Q: What does r2SCAN give for an O vacancy near the Al$_2$O$_3$/As-terminated In$_{0.5}$Ga$_{0.5}$As(001) interface (1.8 Å into the amorphous Al2O3 from interface 1, the upper As-terminated (001) face of In0.5Ga0.5As against Al2O3, total charge 0, reaction: the O vacancy + H2 → 2 H on its cations) (remark: one path at one site in one model; only H's modes are counted; not checked against measurements)?
A: The zero-point energy of the transition state minus that of the reactant state, with hydrogen is -0.035 eV, the ZPE correction to the forward barrier (D) is -0.025 eV, the ZPE(transition state) − ZPE(final state) for hydrogen is -0.056 eV, the ZPVE correction to the reverse reaction barrier with D is -0.039 eV, the reaction ZPE change, products minus reactants, with ¹H is 0.021 eV and the difference in zero-point energy between products and reactants, with deuterium is 0.015 eV.

Task: estimate the rev-vdW-DF2 result for the reaction Ru(acac)2(CO)$_2$* → Ru(CH$_3$C(O)CHC(CH$_2$)O)(acac)(CO)$_2$* + H* on Ru(0001) predosed with 13.2 Al per nm² (1.59 nm² cell, acac: acetylacetonate) (remark: the surface itself rearranges; the search may have missed a lower arrangement of the layer).
Answer: ΔZPE‡ (forward) -0.17 eV

Q: What does r2SCAN give for a regular Al-O bond near the interface of Al$_2$O$_3$-covered InP(001) (In-terminated) (1.3 Å into the amorphous Al2O3 from interface 1, the upper cation-terminated (001) face of InP against Al2O3, total charge 0, reaction: Al-O + H2O → Al-OH + H-O) (remark: one path at one site in one model; the bonds that change differ from those named; an end point may not be fully relaxed; may include a change elsewhere in the stack; only H's modes are counted, with one too many at the saddle; not checked against measurements)?
A: The zero-point energy of the transition state minus that of the reactant state, with hydrogen is -0.024 eV, the ZPE correction to the forward barrier (D) is -0.017 eV, the ZPE(transition state) − ZPE(final state) for hydrogen is -0.023 eV, the ZPVE correction to the reverse reaction barrier with D is -0.016 eV, the reaction ZPE change, products minus reactants, with ¹H is -0.001 eV and the difference in zero-point energy between products and reactants, with deuterium is -0.001 eV.

Task: estimate the r2SCAN+rVV10 result for a regular Hf-O bond near the interface of an amorphous HfO$_2$ film on monolayer WSe$_2$ (2.4 Å into the amorphous HfO2 from interface 1, total charge 0, reaction: Hf-O + HF → Hf-F + H-O) (remark: one path at one site in one model; only H's modes are counted, with one too many at the saddle; not checked against measurements).
Answer: zero-point energy of the transition state minus that of the reactant state, with hydrogen -0.043 eV, ZPE correction to the forward barrier (D) -0.031 eV, ZPE(transition state) − ZPE(final state) for hydrogen -0.071 eV, ZPVE correction to the reverse reaction barrier with D -0.050 eV, reaction ZPE change, products minus reactants, with ¹H 0.028 eV and difference in zero-point energy between products and reactants, with deuterium 0.020 eV

Q: What does r2SCAN give for an intact Si-O bond near the interface of HfO$_2$/SiO$_2$ on Si-strained Si$_{0.75}$Ge$_{0.25}$(001) (0.5 Å into the amorphous SiO2 from interface 1, the upper (001) face of Si0.75Ge0.25 against SiO2, total charge 0, reaction: Si-O + HCl → Si-Cl + H-O) (remark: one path at one site in one model; only H's modes are counted, with one too many at the saddle; not checked against measurements)?
A: The zero-point energy of the transition state minus that of the reactant state, with hydrogen is 0.048 eV, the ZPE correction to the forward barrier (D) is 0.034 eV, the ZPE(transition state) − ZPE(final state) for hydrogen is -0.039 eV, the ZPVE correction to the reverse reaction barrier with D is -0.027 eV, the reaction ZPE change, products minus reactants, with ¹H is 0.086 eV and the difference in zero-point energy between products and reactants, with deuterium is 0.061 eV.

Task: estimate the r2SCAN result for a Si DB backed by three Si atoms near the Si(001)/Al$_2$O$_3$ interface (0.5 Å into the Si from interface 2, the lower (001) face of Si against Al2O3, total charge 0, reaction: Si• + NH3 → Si-NH2 + H) (remark: one path at one site in one model; the bonds that change differ from those named; the end is hardly a minimum; the products have a lower arrangement; only H's modes are counted; not checked against measurements).
Answer: zero-point energy of the transition state minus that of the reactant state, with hydrogen -0.237 eV, ZPE correction to the forward barrier (D) -0.168 eV, ZPE(transition state) − ZPE(final state) for hydrogen -0.039 eV, ZPVE correction to the reverse reaction barrier with D -0.027 eV, reaction ZPE change, products minus reactants, with ¹H -0.198 eV and difference in zero-point energy between products and reactants, with deuterium -0.140 eV

Task: estimate the r2SCAN result for a Si dangling bond back-bonded to three N atoms near the interface of Si$_3$N$_4$ on the polar faces of Al$_{0.25}$Ga$_{0.75}$N (1.0 Å into the amorphous Si3N4 from interface 2, the N face, (000-1), of Al0.25Ga0.75N against Si3N4, total charge 0, reaction: Si-H + H′2 → Si-H′ + HH′) (remark: one path at one site in one model; only H's modes are counted; not checked against measurements).
Answer: zero-point energy of the transition state minus that of the reactant state, with hydrogen -0.066 eV, ZPE correction to the forward barrier (D) -0.047 eV, ZPE(transition state) − ZPE(final state) for hydrogen -0.031 eV, ZPVE correction to the reverse reaction barrier with D -0.022 eV, reaction ZPE change, products minus reactants, with ¹H -0.035 eV and difference in zero-point energy between products and reactants, with deuterium -0.025 eV

Task: estimate the r2SCAN result for a Ge dangling bond (backed by two Si and one Ge) near the interface of SiO2 on relaxed Si0.75Ge0.25(001) (0.9 Å into the Si0.75Ge0.25 from interface 1, total charge 0, reaction: Ge• + HF → Ge-F + H) (remark: one path at one site in one model; the released atom ends up bonded, not free; the products have a lower arrangement; only H's modes are counted; not checked against measurements).
Answer: zero-point energy of the transition state minus that of the reactant state, with hydrogen -0.212 eV, ZPE correction to the forward barrier (D) -0.150 eV, ZPE(transition state) − ZPE(final state) for hydrogen -0.096 eV, ZPVE correction to the reverse reaction barrier with D -0.068 eV, reaction ZPE change, products minus reactants, with ¹H -0.116 eV and difference in zero-point energy between products and reactants, with deuterium -0.082 eV

Task: estimate the r2SCAN result for a C DB backed by three Si atoms near the interface of SiO$_2$ with the polar faces of 4H-SiC, interface model 3 (0.7 Å into the 4H-SiC from interface 2, the C face, (000-1), of 4H-SiC against SiO2, total charge +1, reaction: C-H → bare C + H in a nearby bond) (remark: one path at one site in one model; the bonds that change differ from those named; the products have a lower arrangement; only H's modes are counted; the same calculation in HSE06 missed its lab check).
Answer: zero-point energy of the transition state minus that of the reactant state, with hydrogen -0.139 eV, ZPE correction to the forward barrier (D) -0.098 eV, ZPE(transition state) − ZPE(final state) for hydrogen -0.131 eV, ZPVE correction to the reverse reaction barrier with D -0.092 eV, reaction ZPE change, products minus reactants, with ¹H -0.009 eV and difference in zero-point energy between products and reactants, with deuterium -0.006 eV

Task: estimate the r2SCAN result for an undercoordinated As with two Ga neighbours and one As neighbour near the Al$_2$O$_3$/GaAs(001) interface with an As-terminated GaAs (1.6 Å into the GaAs from interface 2, the lower As-terminated (001) face of GaAs against Al2O3, total charge +1, reaction: As-H + H in a bond of the channel → bare As + H2) (remark: one path at one site in one model; a route with other bond changes is lower; the bonds that change differ from those named; an end point may not be fully relaxed; the path dips below its end; only H's modes are counted, with one too many at the saddle; not checked against measurements).
Answer: zero-point energy of the transition state minus that of the reactant state, with hydrogen -0.083 eV, ZPE correction to the forward barrier (D) -0.059 eV, ZPE(transition state) − ZPE(final state) for hydrogen -0.040 eV, ZPVE correction to the reverse reaction barrier with D -0.028 eV, reaction ZPE change, products minus reactants, with ¹H -0.044 eV and difference in zero-point energy between products and reactants, with deuterium -0.031 eV

Q: What does r2SCAN+rVV10 give for an S vacancy near the interface of amorphous Al2O3 on monolayer MoS2 (1.5 Å into the monolayer MoS2 from interface 2, total charge +1, reaction: H in the S vacancy → the vacancy + H on a nearby anion) (remark: one path at one site in one model; only H's modes are counted; not checked against measurements)?
A: The zero-point energy of the transition state minus that of the reactant state, with hydrogen is 0.014 eV, the ZPE correction to the forward barrier (D) is 0.010 eV, the ZPE(transition state) − ZPE(final state) for hydrogen is -0.133 eV, the ZPVE correction to the reverse reaction barrier with D is -0.094 eV, the reaction ZPE change, products minus reactants, with ¹H is 0.147 eV and the difference in zero-point energy between products and reactants, with deuterium is 0.104 eV.

Q: What does r2SCAN give for germanium dangling bond with two Ge neighbors and one O neighbor, near the interface between Ge(001) and Al$_2$O$_3$ (0.3 Å into the Ge from interface 2, the lower (001) face of Ge against Al2O3, total charge 0, reaction: Ge-H → H in one of that atom's back bonds) (remark: one path at one site in one model; the products have a lower arrangement; only H's modes are counted; not checked against measurements)?
A: The zero-point energy of the transition state minus that of the reactant state, with hydrogen is -0.065 eV, the ZPE correction to the forward barrier (D) is -0.046 eV, the ZPE(transition state) − ZPE(final state) for hydrogen is -0.019 eV, the ZPVE correction to the reverse reaction barrier with D is -0.013 eV, the reaction ZPE change, products minus reactants, with ¹H is -0.046 eV and the difference in zero-point energy between products and reactants, with deuterium is -0.032 eV.